{"compound": "Zn3SeTe2", "space_group": "Cc", "method": "PET-MAD-S 1.6 (machine-learned potential)", "bulk modulus [GPa]": 50}
{"compound": "wurtzite ZnPo", "method": "GAM", "bulk modulus [GPa]": 28}